crystal  symmetry  system  functional  vacancy-induced change in total magnetic moment [Bohr magnetons]
triclinic Lu$_{2}$ZrO$_{5}$ (lutetium zirconium oxide)  P1, triclinic  neutral $\mathrm{V_{Lu}}$  r2SCAN  1
orthorhombic Ba$_{2}$CdAs$_{2}$ (barium cadmium arsenide)  Cmc2$_{1}$, orthorhombic  neutral $\mathrm{V_{Cd}}$  r²SCAN+rVV10  0.00
Nb6InBi  Pm-3  neutral Nb vacancy  r²SCAN+rVV10  0.00
Ru2FeSi  Fm-3m  neutral Ru vacancy  r²SCAN+rVV10  -1.91
wurtzite-stannite Cu$_{2}$MgSiSe$_{4}$  -  neutral $\mathrm{V_{Se}}$  r2SCAN  0.00
orthorhombic UHf$_{2}$N$_{4}$ (uranium hafnium nitride)  Cmcm, orthorhombic  neutral $\mathrm{V_{N}}$  r2SCAN  0.98
tetragonal HfMoN (hafnium molybdenum nitride)  P4/nmm, tetragonal  neutral $\mathrm{V_{N}}$  r2SCAN  0.00
monoclinic HgMoO$_{4}$ (mercury molybdenum oxide)  C2/c, monoclinic  neutral $\mathrm{V_{O}}$  HSE06  0.00
monoclinic MgZr$_{2}$N$_{3}$ (magnesium zirconium nitride)  C2/m, monoclinic  neutral $\mathrm{V_{N}}$  r2SCAN  0.00
Zr3TiN4  Pm-3m  neutral N vacancy  r2SCAN  0.00
dehydroxylated pyrophyllite (Al$_{2}$Si$_{4}$O$_{11}$)  P$\bar{1}$, triclinic  neutral $\mathrm{V_{O}}$  r²SCAN+rVV10  0.00
Ca2Pd2Bi  Immm  neutral Ca vacancy  r2SCAN  0.00
cubic Fe-Co compound Fe$_{7}$Co  Im$\bar{3}$m, cubic  neutral $\mathrm{V_{Fe}}$  r2SCAN  -1.41
monoclinic Ba-Ga-Bi compound BaGaBi$_{2}$  C2/c, monoclinic  neutral $\mathrm{V_{Ga}}$  r²SCAN+rVV10  0.00
monoclinic Gd$_{2}$MoO$_{6}$ (gadolinium molybdenum oxide)  C2/c, monoclinic  neutral $\mathrm{V_{O}}$  r²SCAN+U  0.00
tetragonal Mg$_{4}$CdSe$_{5}$ (magnesium cadmium selenide)  I$\bar{4}$, tetragonal  neutral $\mathrm{V_{Se}}$  r²SCAN+rVV10  0.00
triclinic Ba$_{3}$Al$_{3}$N$_{5}$ (barium aluminum nitride)  P$\bar{1}$, triclinic  neutral $\mathrm{V_{Al}}$  r2SCAN  1
alpha-Cu$_{3}$V$_{2}$O$_{8}$  -  neutral $\mathrm{Vac_{V}}$  r²SCAN+U  1
orthorhombic BaYCuTe$_{3}$ (barium yttrium copper telluride)  Cmcm, orthorhombic  neutral $\mathrm{V_{Cu}}$  r²SCAN+rVV10  0.00
triclinic Lu$_{4}$Zr$_{3}$O$_{12}$ (lutetium zirconium oxide)  P$\bar{1}$, triclinic  neutral $\mathrm{V_{O}}$  r2SCAN  0.00
orthorhombic Ti$_{4}$ZnN$_{2}$ (titanium zinc nitride)  Cmcm, orthorhombic  neutral $\mathrm{V_{N}}$  r2SCAN  0.00
tetragonal As1 Bi1 O4  I4$_{1}$/a, tetragonal  neutral $\mathrm{V_{O}}$  PBE0  0.00
hexagonal Nb$_{3}$GaC$_{2}$ (niobium gallium carbide)  P6$_{3}$/mmc, hexagonal  neutral $\mathrm{V_{Ga}}$  r2SCAN  0.00
Sc6AsSe3  P21/m  neutral Se vacancy  r2SCAN  1.59